chlorine-on-oxygen substitutional defect in InGaZnO₄ (amorphous, low density, 5.24 g/cm³), EF at the CBM, chemical potentials referenced to ½Cl₂ and ½O₂; HISS (remark: a learned potential made the glass; not checked against measurements); site-to-site variation (standard deviation) of ΔHf for the defect with charge +1 0.29 eV
an O vacancy holding one H in amorphous In-La oxide (In:La = 5:1), Fermi level at the conduction band minimum, against ½O2 and ½H2; DD-PBE0 (remark: a learned potential made the glass; not checked against measurements; some of its traps are shallow in r2SCAN, and may ionise in a larger cell); site-to-site variation (standard deviation) of ΔHf for the defect with charge -1 0.68 eV
an O vacancy in amorphous In-Sn-Zn oxide (In:Sn:Zn = 3:1:2), Fermi level at the conduction band minimum, against ½O2; DFT-HSE06 (remark: a learned potential made the glass; not checked against measurements); site-to-site variation (standard deviation) of ΔHf for the defect with charge +2 0.53 eV
H interstitial in an amorphous Sn-Zn mixed oxide (Sn:Zn = 1:1 by moles of metal), electron chemical potential at the CBM, ½H₂ as the reservoir; DFT-HSE06 (remark: a learned potential made the glass; not checked against measurements); site-to-site variation (standard deviation) of ΔHf for the defect with charge +1 0.17 eV; std. dev. of ΔEf among defect sites (charge state -1, only hydride sites kept at -1) 0.28 eV
H_O (one H on an O site) in amorphous Ga-Sn-Zn oxide with Ga:Sn:Zn = 1:2:4, EF at the CBM, chemical potentials referenced to ½O₂ and ½H₂; HISS (remark: a learned potential made the glass; not checked against measurements; some of its traps are shallow in r2SCAN, and may ionise in a larger cell; at some sites another trap is over 1 eV lower); site-to-site variation (standard deviation) of ΔHf for the defect with charge -1 0.40 eV
H interstitial in an amorphous In-Sb mixed oxide (In:Sb = 5:1 by moles of metal), electron chemical potential at the CBM, ½H₂ as the reservoir; HISS (remark: a learned potential made the glass; not checked against measurements; some of its traps are shallow in r2SCAN, and may ionise in a larger cell); site-to-site variation (standard deviation) of ΔHf for the defect with charge -1 0.52 eV